Dy2Si9B36C (Cm, no. 8); DFT-r2SCAN; volume per atom: 10.1 Å3/atom
Ag2SiS3 (P21/c); DFT-HSE06; volume per atom: 22.1 Å3/atom
LaI2Cl (I4/m, no. 87); r2SCAN+rVV10; volume per atom: 37.9 Å3/atom
Ca2FeAlO5 (P21/m); r2SCAN+U; volume per atom: 11.9 Å3/atom